Compound  Space group  System  Method  Remark  Result
clean W(110) surface  -  surface W atom (bonded to 10 W, and to 3 C of the adsorbate; 0.1 Å above the adsorbate-free surface's top heavy atom) beside intact adsorbed pyridine, 0.88 nm⁻² coverage  PBEsol ΔSCF on r2SCAN+rVV10 geometries  its lab check passed, but had no case like this  W 4f7/2 core-level binding energy (CLBE, Fermi-level reference, aligned to one measured peak) 31.24 eV; binding energy offset of the tungsten 4f7/2 photoemission peak from the substrate's own peak -0.15 eV
a shorted capacitor of polar (Pca21) ZrO2 (001) between W-ended WN(0001) electrodes  -  8 cation planes thick, NiAs-type WN strained to fit the film, abrupt single-domain model, polarization counted from cubic fluorite  TASK on r2SCAN+rVV10 geometries  not checked against measurements; the electrode is strained by up to 6.8%  electric field across the film thickness (negative when opposing the polarisation) 0.0 MV/cm
amorphous In-Ga-Zn-O (In:Ga:Zn = 10:1:1)  -  In atom (bonded to 6 O; 3.31 Å from the defect) at an O vacancy holding one H (charge +1; as H on metal; the missing O was bonded to 3 In; nearest metals In at 1.9 Å, In at 2.2 Å, In at 2.8 Å, In at 3.3 Å and In at 3.6 Å)  LAK on r2SCAN geometries  such values missed their lab check, which had only other elements; a learned potential made the glass  ¹¹⁵In quadrupole coupling C_Q (eQV_zz/h) 178 MHz
γ-InSe  R3m  P_Se, Wyckoff 3a site, 3-fold coordinated by In, mean neighbour distance 2.65 Å  r2SCAN+rVV10  -  phosphorus Bader net charge at a total defect charge of 0 -0.75 e; phosphorus Bader net charge at a total defect charge of -1 -0.80 e
amorphous In-Zn oxide (In:Zn = 2:1)  -  9 O atoms (those within 4 Å of the defect) at interstitial H (charge -1; as H on metal; nearest metals In at 1.8 Å, In at 2.1 Å, In at 2.7 Å, Zn at 3.1 Å and Zn at 3.4 Å)  r2SCAN meta-GGA  not checked against measurements; a learned potential made the glass; usually not the lowest form at this charge; without the cell's charged background, about 0.2 eV higher per unit of positive charge  average initial-state O 1s core-level binding energy shift relative to the same atoms in the defect-free structure -0.01 eV
H-terminated Si₀.₅Ge₀.₅(100)-(2×1) (one H per dimer atom)  -  C atom (in C12H15Ru; bonded to 2 H and 2 C; one of 2 alike) of reacted (benzene)(1,3-cyclohexadiene)ruthenium (turned into C12H15Ru (with H from the slab, on Si)), 0.82 nm⁻² coverage  r2SCAN+rVV10  one random arrangement of the alloy; other products may be lower  minimum C–H bond length 1.09 angstrom; C-H bond length (max) 1.10 angstrom; d_min(C–C) 1.51 angstrom; maximum bond distance r_max(C–C) 1.54 angstrom; z − z(top heavy atom of the adsorbate-free surface) 3.4 angstrom
Si nitride Si-N bond cleavage by HF + H₃O⁺ (Si(NH₂)(OH)₂-NHSiH₃ cluster, water as solvent)  -  reactants plus 3 explicit H2O, preformed etchant complex conc. 1 M, associative mechanism  ωB97M-V/SMD//B3LYP-D4  this method missed its lab check; probably overstates the barrier, as another protonated group would leave first; rough, as its top isn't a saddle; ωB97M-V's Si-N barriers are far below those from measured etch rates  overall free-energy barrier ΔG‡ (25 °C, largest climb from the reactants or any earlier minimum) 23.6 kJ/mol; per-bond log10 TST rate (rate in s⁻¹) for 1 M preassociated etchant at T = 25 °C 8.7
glassy La₂Si₂O₇  -  reaction Si-O + H2O → Si-OH + H-O of one molecule with one Si-O bond, at one 1.61 Å bond picked for a low transition state, with the attacked Si bonded to 4 O, and the leaving O to 1 Si and 2 La at angles of 115° and 144° to the bond, with the molecule beside it, before it reacts  r2SCAN+rVV10  a learned potential made the glass; other bonds change too  Bader atomic charge Q of the attacked silicon centre 3.21 e; partial charge (Bader) on the leaving O -1.53 e; Bader charge of the oxygen from the molecule -1.32 e; net atomic charge of the transferred H from Bader analysis 0.65 e
gas-phase dissociative ionization e⁻ + ZnEt2(NCMe) → ZnEt2 + MeCN⁺ + 2 e⁻  -  NCMe: acetonitrile  B2GP-PLYP-D3(BJ)//ωB97X-D3(BJ)  not checked against measurements  thermochemical threshold at 0 K 12.29 eV
fully H-covered Si(110) surface (one terminal H per first-layer Si)  -  band of the rock of CH3 bonded to Si (mixed with the antisymmetric Si-C stretch of CH3 bonded to Si; the 2nd highest in wavenumber of 3 such; 2 modes per cell) at the reacting site after the step Si-H* + SiMe3(NMe2) → Si-SiMe3* + HNMe2, 1.3 nm² per periodic cell  DFT (PBEsol)  the product may have lower forms  harmonic vibrational frequency (intensity-weighted average) 726 cm^-1
wurtzite AlN  P6₃mc  Cd_Al, charge -1, atom: N with 3 Al at 1.83 to 1.84 Å and 1 Cd at 2.17 Å, 2.2 Å from the defect  r2SCAN ΔSCF  such values missed their lab check  N 1s core-electron binding energy shift (ΔCEBE) relative to the pristine lattice -1.19 eV; initial-state term of ΔEB(N 1s) (defective minus perfect crystal) -1.00 eV; ΔEB(N 1s) due to final-state effects (vs. the pristine host) -0.19 eV
the gas-phase dissociative ionization e⁻ + Pd(OAc) → Pd⁺ + OAc + 2 e⁻  -  -  PBE0-D3(BJ)//ωB97X-D3(BJ)  not checked against measurements  thermochemical threshold at 0 K 11.08 eV